| Compound | Space group | Case | Method | Remark | ⁸⁹Y HFC principal value (smallest in magnitude) [MHz] | Intermediate-magnitude principal value of the ⁸⁹Y hyperfine tensor [MHz] | ⁸⁹Y HFC principal value (largest in magnitude) [MHz] |
|---|---|---|---|---|---|---|---|
| cubic yttrium(III) oxide | Ia-3, no. 206 | silicon-on-yttrium substitution (SiY), charge 0, spin 1/2, on the Y site with 6 O at a mean 2.28 Å, about C1 symmetry, nucleus: Y with 6 O at 2.22 to 2.75 Å, 3.9 Å from the atom with the most spin | HSE06 | hardly checked against measurements for such a metal; this charge is never the stable one; the orbital term is left out, and may be large; the isotropic part lacks core polarization | -61.8 | -63.6 | -78.2 |